La₂Ga₃Ge (space group Fmmm) by r2SCAN → imaginary part of the interband dielectric function at 3 eV 17, imaginary part of the interband dielectric function at 5 eV 8.4
Zr3Ir2CuAl3 (space group P-62m) by r2SCAN → imaginary part of the interband dielectric function at 3 eV 15, imaginary part of the interband dielectric function at 5 eV 9.7
Ti₃MnRh₂Ga₃ (space group P6̄2m) by r2SCAN → imaginary part of the interband dielectric function at 3 eV 23, imaginary part of the interband dielectric function at 5 eV 10
BaRuRhGe₂ (space group I4̄m2) by r2SCAN → imaginary part of the interband dielectric function at 0.5 eV 9.8, imaginary part of the interband dielectric function at 0.75 eV 9.9, imaginary part of the interband dielectric function at 1 eV 13, imaginary part of the interband dielectric function at 1.25 eV 19, imaginary part of the interband dielectric function at 1.5 eV 21, imaginary part of the interband dielectric function at 2 eV 14
LaAg₉Zn₃ (space group C2/m) by r2SCAN → imaginary part of the interband dielectric function at 3 eV 5.6, imaginary part of the interband dielectric function at 5 eV 5.0
BaRhZnIn (space group R3m) by r2SCAN → imaginary part of the interband dielectric function at 0.5 eV 40, imaginary part of the interband dielectric function at 0.75 eV 67, imaginary part of the interband dielectric function at 1 eV 37, imaginary part of the interband dielectric function at 1.25 eV 28, imaginary part of the interband dielectric function at 1.5 eV 21, imaginary part of the interband dielectric function at 2 eV 13
Ir₂In₂Ga (space group Ibam) by r2SCAN → imaginary part of the interband dielectric function at 3 eV 9.9, imaginary part of the interband dielectric function at 5 eV 12
NdSb (space group P4/mmm) by r2SCAN+rVV10 → imaginary part of the interband dielectric function at 0.5 eV 38, imaginary part of the interband dielectric function at 0.75 eV 26, imaginary part of the interband dielectric function at 1 eV 22, imaginary part of the interband dielectric function at 1.25 eV 24, imaginary part of the interband dielectric function at 1.5 eV 16, imaginary part of the interband dielectric function at 2 eV 16
Ti3Pd2Al2 (space group R-3m) by r2SCAN → imaginary part of the interband dielectric function at 3 eV 15, imaginary part of the interband dielectric function at 5 eV 8.2
Mg₃Ta₂Al₁₈ (space group Fd3̄m) by r2SCAN → imaginary part of the interband dielectric function at 3 eV 22, imaginary part of the interband dielectric function at 5 eV 6.2
La₂MgNi₃Sn₄ (space group P4̄m2) by r2SCAN → imaginary part of the interband dielectric function at 0.5 eV 41, imaginary part of the interband dielectric function at 0.75 eV 29, imaginary part of the interband dielectric function at 1 eV 19, imaginary part of the interband dielectric function at 1.25 eV 16, imaginary part of the interband dielectric function at 1.5 eV 17, imaginary part of the interband dielectric function at 2 eV 15
Sr2Pd4GeSb3 (space group P-4m2) by r2SCAN → imaginary part of the interband dielectric function at 3 eV 4.8, imaginary part of the interband dielectric function at 5 eV 7.2
Y₄CuAu₃ (space group Pmm2) by r2SCAN → imaginary part of the interband dielectric function at 0.5 eV 78, imaginary part of the interband dielectric function at 0.75 eV 52, imaginary part of the interband dielectric function at 1 eV 40, imaginary part of the interband dielectric function at 1.25 eV 33, imaginary part of the interband dielectric function at 1.5 eV 20, imaginary part of the interband dielectric function at 2 eV 12
Pb₂AsI (space group R3̄m) by r2SCAN+rVV10 → imaginary part of the interband dielectric function at 0.5 eV 1.1, imaginary part of the interband dielectric function at 0.75 eV 1.9, imaginary part of the interband dielectric function at 1 eV 3.2, imaginary part of the interband dielectric function at 1.25 eV 5.8, imaginary part of the interband dielectric function at 1.5 eV 9.3, imaginary part of the interband dielectric function at 2 eV 18
Ti₄ZnInN₂ (space group P6̄m2) by r2SCAN → imaginary part of the interband dielectric function at 0.5 eV 53, imaginary part of the interband dielectric function at 0.75 eV 44, imaginary part of the interband dielectric function at 1 eV 44, imaginary part of the interband dielectric function at 1.25 eV 34, imaginary part of the interband dielectric function at 1.5 eV 26, imaginary part of the interband dielectric function at 2 eV 18
LaAu₂ZnGa₂ (space group P3̄m1) by r2SCAN → imaginary part of the interband dielectric function at 3 eV 16, imaginary part of the interband dielectric function at 5 eV 7.2